DFT results

We ran DFT-r2SCAN on a Cu-for-B substitution in cubic BP and found that its shortest Cu–P bond length, q = 0 is 2.10 Å, its copper displacement from the lattice site in the 0 charge state is 0.07 Å, its shortest Cu–P bond length, q = -1 is 2.10 Å and its copper displacement from the lattice site in the -1 charge state is 0.08 Å. We ran DD-RSH-CAM on the point defect Cu_Ga in zinc-blende GaP in F-43m and found that its shortest Cu–P bond length, q = 0 is 2.32 Å, its copper displacement from the lattice site in the 0 charge state is 0.05 Å, its shortest Cu–P bond length, q = -1 is 2.33 Å, its copper displacement from the lattice site in the -1 charge state is 0.01 Å, its shortest Cu–P bond length, q = -2 is 2.27 Å and its copper displacement from the lattice site in the -2 charge state is 0.01 Å.